{"compound": "clean Ta(110)", "system": "ordered monolayer of the carboxylic acid C8H8O2 (R-COOH → RCOO* + ½ H2, R = benzyl), 3.72 molecules per nm², 2 per cell", "method": "rev-vdW-DF2", "remark": "not checked against measurements; a carboxylate has bent over, and binds through its carbon too", "ΔE_rxn per molecule (vs uncoated surface + gas, negative if favourable) [eV]": -3.87, "reaction energy per unit area relative to the uncoated surface and gas-phase molecules (negative = favorable) [eV/nm²]": -14.4}
{"compound": "zinc-blende gallium(III) arsenide", "space_group": "F-43m, no. 216", "system": "V_Ga-S_As, charge 0, C3v symmetry, atom: the defect's S, with 3 Ga as neighbours", "method": "DFT (r2SCAN)", "remark": "the ground state's spin is unsure; a nearby empty level may soften the modes too much; another spin is lower in r2SCAN", "ωE (stiffest axis, all other atoms clamped) [cm⁻¹]": 273, "Einstein-oscillator wavenumber ν̃_E for one atom vibrating along its second-stiffest axis in an otherwise rigid lattice [cm⁻¹]": 272, "Einstein-oscillator wavenumber ν̃_E for one atom vibrating along its axis of smallest force constant in an otherwise rigid lattice [cm⁻¹]": 187}
{"compound": "monoclinic gallia", "system": "Si_Ga-Li_Ga, charge 0, spin 1/2, on the Ga site with 4 O at a mean 1.84 Å and the Ga site with 4 O at a mean 1.84 Å, about C1 symmetry, nucleus: Si with 4 O at 1.60 to 1.67 Å, part of the defect, 4.64 Å from the atom with the most spin", "method": "PBEsol on HSE06 geometries", "Voronoi spin population of the atom [electrons]": 0.000}
{"compound": "TiN (titanium mononitride)", "space_group": "Fm-3m, no. 225", "system": "Ir interstitial migration", "method": "DFT (r2SCAN)", "remark": "not checked against measurements", "activation energy for migration in three dimensions [eV]": 0.53, "solution energy at the highest saddle point, relative to bulk Ir [eV]": 11.38}